Computed values

When Mg4SnSi3N8 (R3m) is calculated with GGA-PBE, the formation energy is -0.6 eV per atom. We ran GGA-PBEsol on Ga2InAsSb2 (I-4m2) and found that its formation energy is 0.0 eV per atom. We ran r2SCAN+D4 on BiSbTe3 (P2/m) (remark: doubtful: it includes the strain energy of another functional's geometry) and found that its formation energy is -0.2 eV per atom. When SnGe2Si7C2 (Cm) is calculated with r²SCAN, the formation energy is 0.3 eV per atom. In experiments on SnO2 (tetragonal, P42/mnm), the formation enthalpy is -580.7 kJ/mol (298 K). We ran r²SCAN on tin dioxide (Pbca) (remark: doubtful: it includes the strain energy of another functional's geometry) and found that its formation energy is -1.8 eV per atom. When Pb3ZrTi2O9 (Pm) is calculated with LAK (remark: doubtful: it includes the strain energy of another functional's geometry), the formation energy is -2.7 eV per atom. We ran PET-MAD-S 1.6 (machine-learned potential) on ordered Ga0.8Al0.2N (I-4) and found that its formation energy is -0.9 eV per atom. We ran GGA-PBEsol on the aluminum oxide Al6O (R-3m) and found that its formation energy is -0.4 eV per atom.